DFT-HSE06 gives a •Al≡N3 dangling bond with the Al replaced by Mg, near the interface of Si3N4 on polar-face Al0.25Ga0.75N (0.7 Å into the Al0.25Ga0.75N from interface 1, the metal face, (0001), of Al0.25Ga0.75N against Si3N4) (remark: one site in one model; shallow levels aren't counted) a lowest-energy charge state over the entire Al0.25Ga0.75N bandgap of 0.00 e.

DFT-r2SCAN gives a Ga dangling bond with three N back-bonds plus an added H atom near the interface between SiO2 and the polar faces of Al0.25Ga0.75N (0.6 Å into the Al0.25Ga0.75N from interface 1, the metal face, (0001), of Al0.25Ga0.75N against SiO2) (remark: one site in one model; shallow levels aren't counted; a lower structure may be missing; a form with H as a separate proton is probably lower) a lowest-energy charge state over the entire Al0.25Ga0.75N bandgap of 0.00 e.